First-principles data

1. O vacancy in the near-interface region of amorphous Al<sub>2</sub>O<sub>3</sub> on a single WSe<sub>2</sub> layer, interface 2, depth 2.1 Å into a-Al<sub>2</sub>O<sub>3</sub>, 3 aluminum neighbors: HSE06+D3(BJ) (remark: one site in one model; a metastable level; not converged with the cell's size; a lower structure may be missing; this method missed its lab check; includes rebonding) vertical +2→+1 CTL above the VBM of 1L WSe<sub>2</sub> 1.90 eV, energy gained by relaxing the defect in charge state +1 from the geometry of charge state +2 1.26 eV, 1D configuration coordinate offset ΔQ, charge states +2/+1 9.2 amu^½ Å
2. H_i near the a-HfO<sub>2</sub>/1L-WSe<sub>2</sub> interface, monolayer WSe<sub>2</sub>, 0.4 Å from interface 2, O CN = 1 at q = +1, Hf CN = 1 at q = -1: HSE06+D3(BJ) (remark: one site in one model; a metastable level; this method missed its lab check; includes rebonding) vertical 0→-1 CTL above the VBM of 1L WSe<sub>2</sub> 1.54 eV, energy gained by relaxing the defect in charge state -1 from the geometry of charge state 0 0.80 eV, vertical -1→0 CTL above the VBM of 1L WSe<sub>2</sub> -0.22 eV, energy gained by relaxing the defect in charge state 0 from the geometry of charge state -1 0.96 eV, 1D configuration coordinate offset ΔQ, charge states 0/-1 6.6 amu^½ Å